Relaxed structures from a DFT study of these cases:
- tris(tert-butoxy)(hydroxy)silane adsorbed on a full inhibitor layer of aniline (bound by aniline → C6H6N* + ½ H2; 2.6 per nm²) on bare Mo(110)
- the reaction [C6H6N]* + Si(OH)(OtBu)3 → OH* + [C6H6N]Si(OtBu)3* (Si(OH)(OtBu)3 = tris(tert-butoxy)(hydroxy)silane) at a full inhibitor layer of aniline (bound by aniline → C6H6N* + ½ H2; 2.6 per nm²) on bare Mo(110)
- the reaction Si(OH)(OtBu)3 → Si(OtBu)3* + OH* (Si(OH)(OtBu)3 = tris(tert-butoxy)(hydroxy)silane) at a full inhibitor layer of aniline (bound by aniline → C6H6N* + ½ H2; 2.6 per nm²) on bare Mo(110)
- the reaction Si(OH)(OtBu)3 → Si(OH)(OtBu)2* + OtBu* (Si(OH)(OtBu)3 = tris(tert-butoxy)(hydroxy)silane) at a full inhibitor layer of aniline (bound by aniline → C6H6N* + ½ H2; 2.6 per nm²) on bare Mo(110)
- tris(tert-butoxy)(hydroxy)silane adsorbed on a full inhibitor layer of aniline (bound by aniline → C6H6N* + ½ H2; 2.6 per nm²), less one molecule per cell, on bare Mo(110)
- the reaction [C6H6N]* + Si(OH)(OtBu)3 → OH* + [C6H6N]Si(OtBu)3* (Si(OH)(OtBu)3 = tris(tert-butoxy)(hydroxy)silane) at a full inhibitor layer of aniline (bound by aniline → C6H6N* + ½ H2; 2.6 per nm²), less one molecule per cell, on bare Mo(110)
- the reaction Si(OH)(OtBu)3 → Si(OtBu)3* + OH* (Si(OH)(OtBu)3 = tris(tert-butoxy)(hydroxy)silane) at a full inhibitor layer of aniline (bound by aniline → C6H6N* + ½ H2; 2.6 per nm²), less one molecule per cell, on bare Mo(110)
- the reaction Si(OH)(OtBu)3 → Si(OH)(OtBu)2* + OtBu* (Si(OH)(OtBu)3 = tris(tert-butoxy)(hydroxy)silane) at a full inhibitor layer of aniline (bound by aniline → C6H6N* + ½ H2; 2.6 per nm²), less one molecule per cell, on bare Mo(110)

They can include metastable forms and reference structures, such as a clean host or a free molecule. Learned potentials proposed many of the starting structures, and made any amorphous part.

A slab (C30H46Mo88N3O4Si), relaxed in r2SCAN+rVV10 with the first 44 atoms held:
172
Lattice="12.9631 0 0 -6.1003 11.8623 0 0 0 27.5" pbc="T T F"
Mo 6.482 0 6
Mo 9.15 0.539 6
Mo 11.819 1.078 6
Mo 1.525 1.618 6
Mo 4.194 2.157 6
Mo 6.863 2.696 6
Mo 9.532 3.235 6
Mo -0.762 3.774 6
Mo 1.906 4.314 6
Mo 4.575 4.853 6
Mo 7.244 5.392 6
Mo -3.05 5.931 6
Mo -0.381 6.47 6
Mo 2.288 7.01 6
Mo 4.957 7.549 6
Mo 7.625 8.088 6
Mo -2.669 8.627 6
Mo 0 9.166 6
Mo 2.669 9.706 6
Mo 5.338 10.245 6
Mo -4.957 10.784 6
Mo -2.288 11.323 6
Mo 0 0 8.223
Mo 2.669 0.539 8.223
Mo 5.338 1.078 8.223
Mo 8.007 1.618 8.223
Mo 10.676 2.157 8.223
Mo 0.381 2.696 8.223
Mo 3.05 3.235 8.223
Mo 5.719 3.774 8.223
Mo 8.388 4.314 8.223
Mo -1.906 4.853 8.223
Mo 0.763 5.392 8.223
Mo 3.431 5.931 8.223
Mo 6.1 6.47 8.223
Mo 8.769 7.01 8.223
Mo -1.525 7.549 8.223
Mo 1.144 8.088 8.223
Mo 3.813 8.627 8.223
Mo 6.482 9.166 8.223
Mo -3.813 9.706 8.223
Mo -1.144 10.245 8.223
Mo 1.525 10.784 8.223
Mo 4.194 11.323 8.223
Mo 11.817 1.052 10.444
Mo 1.535 1.566 10.405
Mo 6.883 2.7 10.439
Mo 9.549 3.225 10.446
Mo 4.579 4.862 10.425
Mo 9.892 5.948 10.44
Mo 4.945 7.538 10.393
Mo -0.008 9.181 10.448
Mo -4.946 10.759 10.437
Mo 6.484 0.042 10.458
Mo 9.173 0.54 10.518
Mo 4.194 2.17 10.465
Mo -0.779 3.802 10.456
Mo 1.908 4.307 10.467
Mo 7.224 5.393 10.46
Mo -0.37 6.475 10.498
Mo 2.284 6.997 10.456
Mo 7.608 8.08 10.463
Mo -2.673 8.616 10.463
Mo 2.644 9.726 10.475
Mo 5.326 10.239 10.481
Mo -2.263 11.325 10.467
Mo 0.486 2.667 12.494
Mo 2.667 0.542 12.571
Mo 3.01 3.28 12.57
Mo 5.627 3.779 12.615
Mo 8.446 4.325 12.613
Mo -1.836 4.843 12.63
Mo 3.404 5.954 12.611
Mo 6.159 6.493 12.622
Mo 8.775 6.978 12.614
Mo -1.59 7.569 12.631
Mo 3.921 8.56 12.626
Mo 6.516 9.152 12.605
Mo -3.875 9.682 12.569
Mo -1.137 10.287 12.555
Mo 1.522 10.782 12.611
Mo 5.339 1.082 12.681
Mo 8.021 1.701 12.722
Mo 10.775 2.117 12.718
Mo 1.118 8.129 12.679
Mo 6.851 11.802 12.697
Mo 0.751 5.495 12.836
Mo 4.134 11.333 12.762
N 7.466 5.742 14.266
N -0.634 4.578 14.401
N 2.658 10.613 14.408
C 7.124 4.363 14.523
C 0.986 1.149 14.604
C 0.838 2.612 14.635
C -0.516 3.154 14.555
C 2.574 9.193 14.595
C 8.195 3.408 14.748
C 3.779 7.028 14.711
H -2.71 8.34 14.688
C 11.501 0.863 14.823
C 6.539 1.568 14.794
C 11.3 2.303 14.848
C 5.468 2.55 14.782
C 5.761 3.963 14.786
C 2.517 6.301 14.817
C 3.821 8.488 14.787
C -0.131 0.29 14.885
H 1.979 0.774 14.9
C 7.908 2.006 14.938
C 1.278 7.075 14.861
C 1.326 8.518 14.854
H 7.979 6.16 15.049
H 1.608 3.213 15.12
H 9.121 3.811 15.142
H 4.649 6.54 15.138
H 6.306 0.579 15.177
H 4.506 2.252 15.187
O -2.053 7.809 15.212
H 0.475 9.081 15.215
H 2.4 11.155 15.232
H 10.711 0.255 15.263
H 5.068 4.651 15.25
H -0.898 5.077 15.253
H 4.613 8.984 15.339
H 10.483 2.704 15.435
H 2.536 5.377 15.388
H 0.426 6.642 15.37
H 6.888 11.208 15.392
H 8.597 1.412 15.53
H -1.285 10.261 15.646
H 7.287 8.565 15.865
H -2.88 10.763 16.202
H 6.447 6.275 16.417
C -1.821 10.734 16.473
H -1.468 11.764 16.563
Si -2.426 7.448 16.766
O 9.014 6.879 16.937
C 7.437 8.724 16.939
H 0.264 4.196 17.052
O -1.351 6.261 17.052
H -4.754 9.485 17.071
H 10.802 3.749 17.338
H 0.299 9.087 17.355
H 6.506 9.101 17.369
C 6.746 6.376 17.459
C 7.843 7.421 17.615
H 7.092 5.404 17.817
O -2.293 8.722 17.755
C -1.62 9.995 17.789
H 1.021 5.586 17.854
C 0.269 4.801 17.961
H 5.868 6.67 18.037
H 0.401 10.718 18.035
C -0.142 9.771 18.082
C -1.103 5.418 18.2
C -2.178 4.34 18.255
H 9.796 4.787 18.361
H -3.335 10.938 18.708
H 0.548 4.158 18.798
C -2.278 10.769 18.925
H 10.964 3.669 19.097
C 8.137 7.621 19.097
H -0.011 9.349 19.079
H -1.793 11.738 19.056
H -4.028 8.344 19.248
H -0.342 7.036 19.41
C -1.096 6.252 19.474
H -2.066 6.721 19.646
H 8.422 6.67 19.554
H 7.237 7.98 19.601
H -2.198 10.209 19.858
H -0.865 5.616 20.331

A slab (C30H46Mo88N3O4Si), relaxed in r2SCAN+rVV10 with the first 44 atoms held:
172
Lattice="12.9631 0 0 -6.1003 11.8623 0 0 0 27.5" pbc="T T F"
Mo 6.482 0 6
Mo 9.15 0.539 6
Mo 11.819 1.078 6
Mo 1.525 1.618 6
Mo 4.194 2.157 6
Mo 6.863 2.696 6
Mo 9.532 3.235 6
Mo -0.762 3.774 6
Mo 1.906 4.314 6
Mo 4.575 4.853 6
Mo 7.244 5.392 6
Mo -3.05 5.931 6
Mo -0.381 6.47 6
Mo 2.288 7.01 6
Mo 4.957 7.549 6
Mo 7.625 8.088 6
Mo -2.669 8.627 6
Mo 0 9.166 6
Mo 2.669 9.706 6
Mo 5.338 10.245 6
Mo -4.957 10.784 6
Mo -2.288 11.323 6
Mo 0 0 8.223
Mo 2.669 0.539 8.223
Mo 5.338 1.078 8.223
Mo 8.007 1.618 8.223
Mo 10.676 2.157 8.223
Mo 0.381 2.696 8.223
Mo 3.05 3.235 8.223
Mo 5.719 3.774 8.223
Mo 8.388 4.314 8.223
Mo -1.906 4.853 8.223
Mo 0.763 5.392 8.223
Mo 3.431 5.931 8.223
Mo 6.1 6.47 8.223
Mo 8.769 7.01 8.223
Mo -1.525 7.549 8.223
Mo 1.144 8.088 8.223
Mo 3.813 8.627 8.223
Mo 6.482 9.166 8.223
Mo -3.813 9.706 8.223
Mo -1.144 10.245 8.223
Mo 1.525 10.784 8.223
Mo 4.194 11.323 8.223
Mo 11.817 1.054 10.443
Mo 1.535 1.565 10.405
Mo 6.883 2.701 10.436
Mo 4.579 4.863 10.423
Mo 9.884 5.946 10.438
Mo 4.947 7.541 10.389
Mo -0.001 9.188 10.437
Mo -4.949 10.759 10.443
Mo 6.484 0.041 10.461
Mo 9.172 0.542 10.519
Mo 4.192 2.166 10.462
Mo 9.548 3.229 10.456
Mo -0.78 3.801 10.456
Mo 1.909 4.305 10.469
Mo 7.225 5.397 10.464
Mo -0.364 6.471 10.487
Mo 2.284 6.999 10.455
Mo 7.607 8.081 10.467
Mo -2.675 8.613 10.462
Mo 2.646 9.727 10.476
Mo 5.327 10.241 10.478
Mo -2.264 11.322 10.469
Mo 0.484 2.668 12.496
Mo 2.669 0.542 12.57
Mo 3.01 3.28 12.568
Mo 5.624 3.771 12.604
Mo 8.444 4.322 12.616
Mo 3.408 5.956 12.61
Mo 6.166 6.491 12.625
Mo -1.586 7.567 12.566
Mo 3.925 8.562 12.611
Mo 6.524 9.147 12.607
Mo -3.855 9.654 12.585
Mo -1.131 10.269 12.563
Mo 1.526 10.779 12.615
Mo 5.337 1.072 12.681
Mo 8.013 1.702 12.73
Mo 10.775 2.12 12.726
Mo -1.837 4.857 12.65
Mo 8.793 6.966 12.658
Mo 1.115 8.126 12.689
Mo 6.851 11.808 12.688
Mo 0.747 5.5 12.834
Mo 4.142 11.34 12.76
N 7.417 5.746 14.291
N -0.629 4.582 14.411
N 2.69 10.613 14.4
C 7.087 4.355 14.51
C 0.979 1.158 14.585
C 0.832 2.62 14.631
C -0.52 3.16 14.562
C 2.615 9.194 14.593
C 8.162 3.399 14.742
C 3.816 7.03 14.719
C 11.498 0.872 14.829
C 6.511 1.553 14.797
C 5.44 2.532 14.775
C 5.727 3.944 14.773
C 2.557 6.306 14.827
C 3.86 8.49 14.776
C -0.133 0.296 14.878
H 1.974 0.789 14.875
C 7.879 1.998 14.941
C 11.297 2.313 14.862
C 1.319 7.081 14.866
C 1.37 8.522 14.862
H 1.597 3.215 15.132
H 7.832 6.17 15.129
H 4.689 6.543 15.142
H -2.502 6.888 15.053
H 6.275 0.567 15.189
H 4.475 2.232 15.173
H 9.081 3.805 15.151
H 5.019 4.632 15.21
H -0.945 5.083 15.242
H 2.44 11.157 15.226
H 10.712 0.265 15.276
H 4.659 8.992 15.311
H 0.54 9.089 15.251
H 2.574 5.379 15.393
H 0.458 6.65 15.363
H 6.894 11.22 15.395
H 8.565 1.416 15.547
H 10.489 2.716 15.462
H -1.284 9.691 15.815
H -3.336 10.999 15.901
O -2.121 6.774 15.953
H 6.406 7.694 16.123
H 6.282 5.251 16.891
C -1.119 9.821 16.89
H -0.486 10.7 17.045
C -3.202 11.182 16.971
H 3.464 0.246 17.102
O 8.51 6.549 17.13
H -2.262 4.476 17.22
Si -2.991 7.271 17.241
C 6.573 7.977 17.165
H 7.164 8.894 17.179
H -0.071 5.742 17.253
O -3.296 8.859 17.322
H -0.592 8.945 17.277
H -4.184 11.301 17.433
H 5.603 8.164 17.632
C -2.461 10.002 17.579
C 6.493 5.579 17.907
C 7.312 6.86 17.893
C -2.229 4.421 18.31
C -0.056 5.677 18.341
H 7.043 4.783 18.413
H 5.547 5.736 18.428
H -1.727 3.491 18.587
H 0.506 4.785 18.626
O -2.143 6.852 18.563
H 9.709 4.391 18.683
H 0.461 6.555 18.731
C -1.477 5.614 18.89
C -2.298 10.159 19.085
C 7.66 7.27 19.319
H 8.255 8.183 19.335
H -1.692 11.038 19.312
H -1.816 9.277 19.508
H -3.274 10.284 19.558
H 8.222 6.479 19.82
H 6.741 7.448 19.88
C -1.461 5.547 20.411
H -0.938 4.652 20.752
H -2.48 5.525 20.799
H -0.956 6.425 20.819

A slab (C30H46Mo88N3O4Si), relaxed in r2SCAN+rVV10 with the first 44 atoms held:
172
Lattice="12.9631 0 0 -6.1003 11.8623 0 0 0 27.5" pbc="T T F"
Mo 6.482 0 6
Mo 9.15 0.539 6
Mo 11.819 1.078 6
Mo 1.525 1.618 6
Mo 4.194 2.157 6
Mo 6.863 2.696 6
Mo 9.532 3.235 6
Mo -0.762 3.774 6
Mo 1.906 4.314 6
Mo 4.575 4.853 6
Mo 7.244 5.392 6
Mo -3.05 5.931 6
Mo -0.381 6.47 6
Mo 2.288 7.01 6
Mo 4.957 7.549 6
Mo 7.625 8.088 6
Mo -2.669 8.627 6
Mo 0 9.166 6
Mo 2.669 9.706 6
Mo 5.338 10.245 6
Mo -4.957 10.784 6
Mo -2.288 11.323 6
Mo 0 0 8.223
Mo 2.669 0.539 8.223
Mo 5.338 1.078 8.223
Mo 8.007 1.618 8.223
Mo 10.676 2.157 8.223
Mo 0.381 2.696 8.223
Mo 3.05 3.235 8.223
Mo 5.719 3.774 8.223
Mo 8.388 4.314 8.223
Mo -1.906 4.853 8.223
Mo 0.763 5.392 8.223
Mo 3.431 5.931 8.223
Mo 6.1 6.47 8.223
Mo 8.769 7.01 8.223
Mo -1.525 7.549 8.223
Mo 1.144 8.088 8.223
Mo 3.813 8.627 8.223
Mo 6.482 9.166 8.223
Mo -3.813 9.706 8.223
Mo -1.144 10.245 8.223
Mo 1.525 10.784 8.223
Mo 4.194 11.323 8.223
Mo 11.814 1.053 10.438
Mo 1.543 1.564 10.396
Mo 6.88 2.696 10.434
Mo 9.547 3.227 10.444
Mo -0.787 3.798 10.441
Mo 4.577 4.856 10.421
Mo -3.06 5.959 10.448
Mo 2.278 7.002 10.445
Mo 4.951 7.539 10.399
Mo -2.257 11.33 10.447
Mo 6.481 0.031 10.456
Mo 9.17 0.541 10.505
Mo 4.196 2.168 10.46
Mo 1.911 4.312 10.462
Mo 7.235 5.397 10.452
Mo -0.369 6.47 10.509
Mo 7.608 8.085 10.49
Mo -2.675 8.617 10.494
Mo -0.028 9.168 10.469
Mo 2.628 9.723 10.464
Mo 5.319 10.241 10.461
Mo -4.952 10.751 10.457
Mo 0.485 2.669 12.473
Mo 2.659 0.546 12.554
Mo 3.003 3.287 12.578
Mo 5.635 3.758 12.627
Mo 8.411 4.338 12.6
Mo -1.861 4.86 12.632
Mo 3.404 5.93 12.628
Mo 6.088 6.413 12.585
Mo 3.931 8.583 12.564
Mo 6.494 9.135 12.646
Mo -3.796 9.752 12.587
Mo -1.138 10.261 12.6
Mo 1.549 10.77 12.605
Mo 5.346 1.088 12.661
Mo 8.033 1.686 12.705
Mo 10.771 2.119 12.703
Mo 8.797 6.952 12.7
Mo 1.142 8.087 12.697
Mo 4.148 11.326 12.733
Mo 6.829 11.818 12.666
Mo 0.69 5.462 12.753
Mo -1.623 7.586 12.821
O 8.103 8.637 14.001
N 7.424 5.764 14.259
N -0.622 4.537 14.354
N 2.699 10.563 14.389
C -0.496 3.122 14.519
C 7.135 4.374 14.53
C 1.012 1.126 14.556
C 0.868 2.592 14.601
C 2.693 9.138 14.576
C 8.236 3.453 14.747
C 3.986 8.508 14.748
H 2.01 0.75 14.843
C 11.532 0.834 14.821
C 6.628 1.568 14.794
C 11.324 2.273 14.833
C 5.527 2.517 14.782
C 5.782 3.94 14.796
C 2.857 6.261 14.849
C 1.564 6.935 14.769
C 4.038 7.056 14.765
C 1.488 8.377 14.838
C -0.099 0.265 14.862
C 7.982 2.043 14.924
H 8.445 8.423 14.929
H -0.74 10.556 14.894
H 7.924 6.214 15.028
H 1.625 3.188 15.117
H 9.158 3.873 15.135
H 4.964 6.617 15.119
H 6.442 0.582 15.198
H 4.575 2.198 15.195
H -0.928 5.054 15.187
H 0.721 6.414 15.201
H 4.771 9.082 15.233
H 2.482 11.096 15.232
H 10.747 0.224 15.265
H 5.078 4.609 15.271
H 0.614 8.837 15.273
H -2.492 10.486 15.26
H 10.523 2.68 15.438
H 2.908 5.314 15.377
H 6.933 11.179 15.36
H 8.688 1.454 15.497
C -1.518 10.799 15.643
H 4.555 0.021 15.762
Si -2.1 7.604 15.771
H 6.549 7.532 15.893
O -3.799 7.775 16.138
O -1.623 6.179 16.532
H 6.906 9.099 16.637
H 7.607 5.476 16.779
C 6.876 8.02 16.81
O -1.351 8.694 16.819
H 0.948 10.025 16.775
H 0.967 5.329 16.878
H -0.839 3.69 17.016
C -1.223 10.11 16.961
C 8.241 7.514 17.257
C 8.184 6.011 17.534
H 0.767 6.987 17.483
C 0.191 10.399 17.463
H 9.183 5.586 17.557
H 6.134 7.82 17.587
H -3.231 10.588 17.616
H 0.335 11.475 17.592
C 0.532 5.939 17.671
C -0.974 5.725 17.759
H 10.621 4.042 17.882
C -1.267 4.232 17.86
C -2.211 10.656 17.989
H -1.989 11.708 18.178
H -4.565 9.341 18.398
H 0.345 9.913 18.429
H 7.698 5.828 18.494
C 8.634 8.285 18.509
H 0.997 5.638 18.612
H -3.274 8.189 18.731
H -0.83 3.828 18.776
H -1.308 7.505 18.938
H -2.138 10.115 18.933
C -1.494 6.434 19.002
H -2.557 6.255 19.153
H 8.062 7.906 19.359
H -0.967 6.042 19.875

A slab (C30H46Mo88N3O4Si), relaxed in r2SCAN+rVV10 with the first 44 atoms held:
172
Lattice="12.9631 0 0 -6.1003 11.8623 0 0 0 27.5" pbc="T T F"
Mo 6.482 0 6
Mo 9.15 0.539 6
Mo 11.819 1.078 6
Mo 1.525 1.618 6
Mo 4.194 2.157 6
Mo 6.863 2.696 6
Mo 9.532 3.235 6
Mo -0.762 3.774 6
Mo 1.906 4.314 6
Mo 4.575 4.853 6
Mo 7.244 5.392 6
Mo -3.05 5.931 6
Mo -0.381 6.47 6
Mo 2.288 7.01 6
Mo 4.957 7.549 6
Mo 7.625 8.088 6
Mo -2.669 8.627 6
Mo 0 9.166 6
Mo 2.669 9.706 6
Mo 5.338 10.245 6
Mo -4.957 10.784 6
Mo -2.288 11.323 6
Mo 0 0 8.223
Mo 2.669 0.539 8.223
Mo 5.338 1.078 8.223
Mo 8.007 1.618 8.223
Mo 10.676 2.157 8.223
Mo 0.381 2.696 8.223
Mo 3.05 3.235 8.223
Mo 5.719 3.774 8.223
Mo 8.388 4.314 8.223
Mo -1.906 4.853 8.223
Mo 0.763 5.392 8.223
Mo 3.431 5.931 8.223
Mo 6.1 6.47 8.223
Mo 8.769 7.01 8.223
Mo -1.525 7.549 8.223
Mo 1.144 8.088 8.223
Mo 3.813 8.627 8.223
Mo 6.482 9.166 8.223
Mo -3.813 9.706 8.223
Mo -1.144 10.245 8.223
Mo 1.525 10.784 8.223
Mo 4.194 11.323 8.223
Mo 11.812 1.052 10.437
Mo 1.54 1.567 10.393
Mo 6.878 2.697 10.437
Mo 9.543 3.223 10.447
Mo -0.791 3.795 10.44
Mo 4.576 4.857 10.423
Mo 2.278 7.003 10.442
Mo 4.954 7.537 10.399
Mo -2.257 11.329 10.442
Mo 6.481 0.036 10.461
Mo 9.166 0.539 10.513
Mo 4.193 2.167 10.459
Mo 1.91 4.313 10.464
Mo 7.239 5.398 10.451
Mo -3.056 5.961 10.451
Mo -0.37 6.468 10.509
Mo 7.612 8.087 10.489
Mo -2.675 8.618 10.491
Mo -0.024 9.169 10.465
Mo 2.629 9.724 10.463
Mo 5.32 10.244 10.457
Mo -4.95 10.753 10.456
Mo 0.485 2.664 12.479
Mo 3.936 8.59 12.544
Mo 2.665 0.54 12.556
Mo 3.007 3.28 12.58
Mo 5.625 3.768 12.617
Mo 8.409 4.335 12.604
Mo -1.87 4.856 12.625
Mo 3.409 5.927 12.639
Mo 6.092 6.418 12.584
Mo 6.501 9.142 12.646
Mo -3.775 9.758 12.592
Mo -1.125 10.25 12.588
Mo 1.539 10.759 12.616
Mo 5.341 1.054 12.669
Mo 8.011 1.694 12.727
Mo 10.766 2.116 12.705
Mo 0.682 5.445 12.737
Mo 8.801 6.95 12.696
Mo 1.152 8.072 12.708
Mo 4.144 11.329 12.733
Mo 6.831 11.82 12.664
Mo -1.604 7.615 12.838
O 8.117 8.639 13.979
N -0.639 4.537 14.345
N 7.447 5.761 14.259
N 2.717 10.532 14.381
C -0.521 3.121 14.518
C 7.121 4.377 14.526
C 0.991 1.127 14.578
C 0.843 2.59 14.61
C 2.737 9.103 14.565
C 8.19 3.414 14.745
C 1.687 6.862 14.738
C 4.05 8.51 14.727
C 11.508 0.833 14.814
C 6.504 1.601 14.762
C 11.3 2.271 14.836
C 5.443 2.593 14.786
C 5.757 3.992 14.796
C 4.147 7.061 14.758
C 1.556 8.301 14.836
C -0.122 0.265 14.863
H 1.984 0.75 14.871
C 7.881 2.014 14.93
C 2.996 6.23 14.853
H 8.495 8.431 14.906
H 7.949 6.196 15.036
H 6.252 0.619 15.135
H 1.595 3.192 15.125
H 9.12 3.804 15.143
H 0.857 6.302 15.148
H 5.092 6.657 15.105
H 4.48 2.297 15.19
H 5.072 4.696 15.243
H -0.943 5.066 15.171
H 4.823 9.11 15.2
H 2.512 11.058 15.229
H 10.723 0.223 15.258
H 0.683 8.712 15.314
H -2.157 10.879 15.339
H 10.492 2.673 15.435
H 3.065 5.285 15.384
H 6.907 11.176 15.354
H 8.544 1.41 15.541
H 0.288 10.591 15.62
Si -2.055 7.663 15.731
H 6.596 7.712 15.852
O -3.759 7.842 16.08
C -2.266 10.945 16.428
O -1.619 6.216 16.486
H 6.989 9.283 16.568
H 3.922 0.135 16.715
H -3.268 10.598 16.684
C 0.191 10.606 16.709
H 0.947 5.293 16.847
C 6.932 8.209 16.76
O -1.298 8.727 16.783
H 7.505 5.66 16.86
H -0.888 3.698 16.968
H 0.96 9.964 17.142
C -1.192 10.117 17.121
H 0.35 11.627 17.063
C 8.283 7.671 17.213
H 0.778 6.959 17.443
H 9.139 5.706 17.523
H 6.186 8.039 17.539
C 0.521 5.916 17.634
C 8.164 6.184 17.555
C -0.99 5.736 17.713
H 10.563 4.088 17.803
C -1.32 4.25 17.803
H -4.234 9.545 18.173
C -4.232 8.483 18.414
H 0.975 5.61 18.58
H 7.74 6.06 18.554
C -1.282 10.257 18.642
H -0.913 3.835 18.727
H -3.241 8.2 18.744
H -1.306 7.511 18.903
H -1.105 11.298 18.922
C -1.502 6.443 18.96
H -2.253 9.966 19.03
H -2.566 6.272 19.112
H -0.513 9.645 19.119
H 8.03 8.325 19.237
H -0.977 6.041 19.83

A slab (C18H18Mo88N3), relaxed in r2SCAN+rVV10 with the first 44 atoms held:
127
Lattice="12.9631 0 0 -6.1003 11.8623 0 0 0 22.5" pbc="T T F"
Mo 6.482 0 6
Mo 9.15 0.539 6
Mo 11.819 1.078 6
Mo 1.525 1.618 6
Mo 4.194 2.157 6
Mo 6.863 2.696 6
Mo 9.532 3.235 6
Mo -0.762 3.774 6
Mo 1.906 4.314 6
Mo 4.575 4.853 6
Mo 7.244 5.392 6
Mo -3.05 5.931 6
Mo -0.381 6.47 6
Mo 2.288 7.01 6
Mo 4.957 7.549 6
Mo 7.625 8.088 6
Mo -2.669 8.627 6
Mo 0 9.166 6
Mo 2.669 9.706 6
Mo 5.338 10.245 6
Mo -4.957 10.784 6
Mo -2.288 11.323 6
Mo 0 0 8.223
Mo 2.669 0.539 8.223
Mo 5.338 1.078 8.223
Mo 8.007 1.618 8.223
Mo 10.676 2.157 8.223
Mo 0.381 2.696 8.223
Mo 3.05 3.235 8.223
Mo 5.719 3.774 8.223
Mo 8.388 4.314 8.223
Mo -1.906 4.853 8.223
Mo 0.763 5.392 8.223
Mo 3.431 5.931 8.223
Mo 6.1 6.47 8.223
Mo 8.769 7.01 8.223
Mo -1.525 7.549 8.223
Mo 1.144 8.088 8.223
Mo 3.813 8.627 8.223
Mo 6.482 9.166 8.223
Mo -3.813 9.706 8.223
Mo -1.144 10.245 8.223
Mo 1.525 10.784 8.223
Mo 4.194 11.323 8.223
Mo 11.819 1.054 10.441
Mo 1.538 1.567 10.404
Mo 6.878 2.701 10.434
Mo 4.576 4.862 10.427
Mo 9.888 5.95 10.436
Mo 4.942 7.542 10.391
Mo -0.003 9.187 10.442
Mo -4.946 10.757 10.44
Mo 6.483 0.043 10.464
Mo 9.172 0.542 10.52
Mo 4.195 2.168 10.467
Mo 9.549 3.228 10.456
Mo -0.779 3.799 10.452
Mo 1.915 4.308 10.471
Mo 7.224 5.401 10.459
Mo -0.362 6.471 10.495
Mo 2.281 7.003 10.452
Mo 7.608 8.081 10.465
Mo -2.674 8.61 10.466
Mo 2.64 9.729 10.472
Mo 5.328 10.242 10.473
Mo -2.263 11.323 10.47
Mo 0.488 2.662 12.494
Mo 2.677 0.536 12.571
Mo 3.011 3.278 12.577
Mo 5.635 3.781 12.62
Mo 8.458 4.311 12.585
Mo -1.837 4.856 12.643
Mo 3.415 5.953 12.622
Mo 6.154 6.494 12.615
Mo -1.582 7.566 12.571
Mo 3.915 8.579 12.594
Mo 6.525 9.159 12.602
Mo -3.853 9.649 12.58
Mo -1.127 10.262 12.568
Mo 1.523 10.776 12.615
Mo 5.341 1.076 12.683
Mo 8.012 1.707 12.73
Mo 10.785 2.119 12.721
Mo 8.78 6.95 12.674
Mo 1.132 8.114 12.712
Mo 6.857 11.803 12.678
Mo 0.73 5.484 12.804
Mo 4.137 11.344 12.757
N 7.412 5.803 14.294
N -0.618 4.562 14.4
N 2.687 10.611 14.398
C -0.509 3.137 14.55
C 7.101 4.397 14.496
C 0.98 1.126 14.597
C 0.844 2.591 14.632
C 2.647 9.191 14.6
C 8.179 3.434 14.716
C 3.931 7.07 14.742
C 11.492 0.862 14.828
C 6.526 1.587 14.797
C 5.456 2.572 14.79
C 5.75 3.98 14.796
C 3.922 8.529 14.764
C 12.819 0.277 14.874
H 1.967 0.739 14.897
C 7.893 2.034 14.935
C 11.301 2.302 14.857
C 2.712 6.311 14.856
C 1.44 7.035 14.877
C 1.424 8.479 14.888
H 1.609 3.185 15.135
H 9.107 3.832 15.111
H 4.839 6.617 15.129
H 6.292 0.606 15.2
H 4.495 2.272 15.195
H 7.712 6.27 15.151
H 2.44 11.155 15.223
H 10.702 0.26 15.274
H 5.054 4.67 15.25
H -0.861 5.049 15.262
H 0.575 9.013 15.298
H 4.715 9.064 15.275
H 2.754 5.373 15.401
H 0.612 6.552 15.381
H 6.87 11.195 15.382
H 8.579 1.458 15.546
H 10.498 2.715 15.457
